Q: What does PBE give for MoLi7 (Fm-3m) (remark: doubtful: it includes the strain energy of another functional's geometry)?
A: The formation energy is 0.4 eV/atom.

Q: What does MACE-MPA-0 (machine-learned potential) give for Bi2RuAlO6 (P4/mmm)?
A: The formation energy is -1.5 eV/atom.

Task: estimate the r2SCAN+D3(BJ) result for Mo3ReS4Te4 (Pm) (at p = 2 GPa).
Answer: longest S bond length in the first coordination shell 2.587 Å and volume change -3.861 %

Task: estimate the r2SCAN result for TaSi5Ge6 (C2).
Answer: softest optical mode frequency at q = 0 (negative if unstable) 66.06 cm⁻¹

Task: estimate the MACE-MPA-0+D3(BJ) (machine-learned potential) result for BaTiO2S (Pmm2) (-2.4% biaxial strain in the (010) plane).
Answer: E(ε) − E(0) 12.17 meV per atom and mean in-plane normal stress in the tension-positive convention -4.925 GPa

Task: estimate the PBE+D3(BJ) result for GaTaTe4 (P2/m).
Answer: average volume per atom 27 Å^3/atom

Task: estimate the r2SCAN result for SnGe3 (P63mc) (+1.5% [0001] uniaxial strain).
Answer: density of states N(E) averaged over approximately EF ± 0.2 eV 0.038 states/eV per atom, E(ε) − E(0) 2.158 meV per atom and σ (uniaxial, tension positive) 1.924 GPa

Q: What does PBEsol give for TiSi2O6 (C222) (remark: doubtful)?
A: The theoretical minimum direct band gap is 4.261 eV.